Calculations on SiC6N4H8F6 (Cmmm, orthorhombic) with r²SCAN+rVV10 yield a 1s-projected electron count per H site in the occupied bands of 0.6, a VBM-referenced center of mass of the occupied H 1s partial DOS of -7.89 eV, a 2p-projected electron count per F site in the occupied bands of 5.7 and a VBM-referenced center of mass of the occupied F 2p partial DOS of -3.86 eV.
With r2SCAN, we obtain for ScPt2Zn (Pmmn, orthorhombic) an optical absorption per unit volume of a small spherical particle in water between 400 and 700 nm of 18 μm²/μm³ and an optical absorption per unit volume of a small spherical particle in water between 700 and 1350 nm of 4.4 μm²/μm³.
With r2SCAN, we obtain for Sr3(BO3)2 (C2/m, monoclinic) a ratio of bulk modulus to shear modulus of 2.68, a longitudinal wave velocity of 5.56 km s⁻¹, a sound velocity v_T (shear mode) of 2.78 km s⁻¹, an average elastic wave velocity v_m of 3.11 km s⁻¹, a Debye temp. of 391 K and a glass limit of κ_lat of 1.1 W/(m K).
Calculations on BaPu(BO3)2 (R-3, rhombohedral) with r²SCAN+U yield a net magnetization of 0.40 μB/atom.
With r2SCAN, we obtain for Nb2W3B2 (C2/m) (remark: metallic, and in good metals electrons carry most of the heat) a ratio of bulk modulus to shear modulus of 1.90, a longitudinal wave velocity of 6.03 km s⁻¹, a sound velocity v_T (shear mode) of 3.35 km s⁻¹, an average elastic wave velocity v_m of 3.73 km s⁻¹, a Debye temp. of 467 K and a glass limit of κ_lat of 1.2 W/(m K).
With r²SCAN+rVV10, we obtain for CsScP2SeS6 (C2, monoclinic) an average volume of cesium atoms by Bader partitioning of 37.8 Å³, an average volume of scandium atoms by Bader partitioning of 10.3 Å³, an average volume of phosphorus atoms by Bader partitioning of 10.8 Å³, an average volume of selenium atoms by Bader partitioning of 29.0 Å³ and an average volume of sulfur atoms by Bader partitioning of 31.7 Å³.
With r²SCAN+U shifted to the HSE06 gap, we obtain for PbCo2(AsO4)2 (R-3, rhombohedral) a refractive index at 589 nm (E ⊥ c) of 2.08 and a refractive index n_c at 589 nm of 2.05.
Calculations on LaFe2SnO6 (P1, triclinic) with r²SCAN+U yield a 5d-projected electron count per La site in the occupied bands of 1.2, a VBM-referenced center of mass of the occupied La 5d partial DOS of -4.27 eV, a 4f-projected electron count per La site in the occupied bands of 0.2, a VBM-referenced center of mass of the occupied La 4f partial DOS of -3.16 eV, a 3d-projected electron count per Fe site in the occupied bands of 5.9 and a VBM-referenced center of mass of the occupied Fe 3d partial DOS of -4.91 eV.
Calculations on TiVO4 (Cm) with r²SCAN+U yield a 3d-projected electron count per Ti site in the occupied bands of 1.9, a VBM-referenced center of mass of the occupied Ti 3d partial DOS of -4.71 eV, a 3d-projected electron count per V site in the occupied bands of 2.9, a VBM-referenced center of mass of the occupied V 3d partial DOS of -3.81 eV, a 2p-projected electron count per O site in the occupied bands of 4.9 and a VBM-referenced center of mass of the occupied O 2p partial DOS of -3.98 eV.
With r²SCAN+rVV10, we obtain for SrYAgSe3 (Pnma) a mean atomic volume of 25.3 Å³ per atom.
With r²SCAN+rVV10, we obtain for NaTlPbCl6 (P-31c, trigonal) an average volume of sodium atoms by Bader partitioning of 9.7 Å³, an average volume of thallium atoms by Bader partitioning of 17.6 Å³, an average volume of lead atoms by Bader partitioning of 24.4 Å³ and an average volume of chlorine atoms by Bader partitioning of 32.9 Å³.
Calculations on Ir3PtGe4 (Pm, monoclinic) with r2SCAN yield a worst-axis resistivity scaling figure of merit ρ_0 × λ of 44.1 ×10⁻¹⁶ Ω m².